Simulation summary

## Ti4Pt5Zn [P4/mmm]
r²SCAN results
formation enthalpy: -0.94 eV per atom

## SrZnOSe [Pnma, no. 62]
r²SCAN results
formation enthalpy: -1.99 eV per atom

## La2SbSe [R-3m]
r²SCAN+rVV10 results
formation enthalpy: -1.90 eV per atom

## Rb2CoMnSe4 [Fddd, no. 70]
r²SCAN+rVV10 results
formation enthalpy: -0.90 eV per atom